Computed values

| compound | system | theory | remark | thermodynamic energy threshold E_thr at 0 K [eV] |
|---|---|---|---|---|
| electron-impact dissociative attachment of CHBrI2 gas forming CHBrI and I⁻ | - | PBE0-D3(BJ)//ωB97X-D3(BJ) | not checked against measurements | -1.11 |
| reaction As(SiH3)(g) + e⁻ → As⁺(g) + SiH3(g) + 2e⁻ | - | PBE0-D3(BJ)//ωB97X-D3(BJ) | not checked against measurements; an atom's spin-orbit lowering may be too small | 12.29 |
| SH⁻ + Zr(SH)2 fragmentation channel in DEA to gaseous Zr(SH)3 | - | PBE0-D3(BJ)//ωB97X-D3(BJ) | not checked against measurements; a ground state's spin is unsure | 1.75 |
| gas-phase electron-impact dissociative ionization TeHF + e⁻ → F⁺ + TeH + 2e⁻ | - | CCSD(T)//ωB97X-D3(BJ) | not checked against measurements | 20.73 |
| the gas-phase dissociative electron attachment e⁻ + SiF2ClI → SiF2I + Cl⁻ | - | CCSD(T)//ωB97X-D3(BJ) | not checked against measurements | 1.26 |
| gas-phase dissociative electron attachment e⁻ + B(iPr)Cl2 → BCl2⁻ + iPr | - | PBE0-D3(BJ)//ωB97X-D3(BJ) | not checked against measurements | 2.87 |
| the gas-phase ion-pair formation e⁻ + TiCl(NH3) → Ti(NH3)⁺ + Cl⁻ + e⁻ | - | PBE0-D3(BJ)//ωB97X-D3(BJ) | not checked against measurements; a ground state's spin is unsure | 6.60 |
| gas-phase dissociative electron attachment e⁻ + SiCl(NMe2)2 → Si(NMe2)2 + Cl⁻ | - | r2SCAN-D4//ωB97X-D3(BJ) | not checked against measurements | -0.40 |
| gas-phase dissociative ionization e⁻ + TiCp2Cl → TiCp2 + Cl⁺ + 2 e⁻ | - | B2GP-PLYP-D3(BJ)//ωB97X-D3(BJ) | not checked against measurements | 17.30 |
| the gas-phase ion-pair formation e⁻ + RuOI → RuO⁺ + I⁻ + e⁻ | - | ωB97M-V//ωB97X-D3(BJ) | not checked against measurements; a ground state's spin is unsure | 7.87 |
| gas-phase dissociative electron attachment e⁻ + Al(EtCp) → Al + EtCp⁻ | - | ωB97M-V//ωB97X-D3(BJ) | not checked against measurements | 2.35 |
| free-electron capture by gas-phase P2H4 with loss of neutral PH2 to form PH2⁻ | parent molecule: diphosphane | PBE0-D3(BJ)//ωB97X-D3(BJ) | not checked against measurements | 1.27 |